Calculated properties

GaAlTe3 (Cc, No. 9) was studied in r²SCAN+rVV10 and r²SCAN, where its maximum longitudinal piezoelectric stress coefficient equals 0.15 C/m², its largest longitudinal piezoelectric modulus d equals 2.6 pC/N, its max. shear d coefficient equals 6.6 pC/N, its magnitude of the piezoelectric charge constant under hydrostatic pressure equals 2.0 pC/N, its max. longitudinal piezo voltage constant g equals 27.5 mV m/N and its maximum k_t² equals 0.3 %.

Within DFT (r2SCAN), mercuric molybdate (C2/c, No. 15) (600 K) is found to have a phonon frequency below which 50% of the heat is carried for a grain size of 100 nm of 52 cm⁻¹ and a phonon frequency below which 90% of the heat is carried for a grain size of 100 nm of 498 cm⁻¹.